First-principles data

| Formula | Space group | Theory | Result |
|---|---|---|---|
| Zn2Ir | P4/mmm, tetragonal | r2SCAN | states at Fermi level with spin-orbit coupling 0.35 per eV per atom; cohesive energy with spin-orbit coupling 3.37 eV/atom |
| Sn2Ag3La2 | C2/m, monoclinic | r2SCAN | states at Fermi level with spin-orbit coupling 0.55 per eV per atom |
| Al2Ir2CoCrZr2 | P-4m2, tetragonal | r2SCAN | states at Fermi level with spin-orbit coupling 0.27 per eV per atom; cohesive energy with spin-orbit coupling 5.65 eV/atom |
| Ir4Mg7Ca3 | C2/m, monoclinic | r2SCAN | states at Fermi level with spin-orbit coupling 0.31 per eV per atom; cohesive energy with spin-orbit coupling 3.43 eV/atom |
| Zr4TaAl3 | I4/mcm | r2SCAN | states at Fermi level with spin-orbit coupling 0.60 per eV per atom; cohesive energy with spin-orbit coupling 5.49 eV/atom |
| PdLa6Te5 | C2/m, monoclinic | r²SCAN+rVV10 | states at Fermi level with spin-orbit coupling 0.51 per eV per atom |
| Ru2VTa3 | P4/mmm, tetragonal | r2SCAN | states at Fermi level with spin-orbit coupling 0.47 per eV per atom; cohesive energy with spin-orbit coupling 6.94 eV/atom |
| Au5Rh2Ba12 | C2/m, monoclinic | r2SCAN | states at Fermi level with spin-orbit coupling 0.63 per eV per atom |
| AlAuTb | Pnma, orthorhombic | r2SCAN | states at Fermi level with spin-orbit coupling 0.53 per eV per atom |
| PtIrCeSi2 | P4/nmm, tetragonal | r2SCAN | states at Fermi level with spin-orbit coupling 0.45 per eV per atom |
| W3CrB4 | Amm2 | r2SCAN | states at Fermi level with spin-orbit coupling 0.40 per eV per atom; cohesive energy with spin-orbit coupling 6.76 eV/atom |
| CuIrHf2 | Fm-3m, cubic | r2SCAN | states at Fermi level with spin-orbit coupling 0.65 per eV per atom; cohesive energy with spin-orbit coupling 6.19 eV/atom |
| TaPd5Au2 | I4/mmm | r2SCAN | states at Fermi level with spin-orbit coupling 0.37 per eV per atom |
| WNi4Ru | F-43m | r2SCAN | states at Fermi level with spin-orbit coupling 0.51 per eV per atom; cohesive energy with spin-orbit coupling 5.33 eV/atom |
| Ir4MgLa2As3 | P-4m2, tetragonal | r2SCAN | states at Fermi level with spin-orbit coupling 0.34 per eV per atom |
| GaPtFeTi | F-43m, cubic | r2SCAN | states at Fermi level with spin-orbit coupling 0.34 per eV per atom |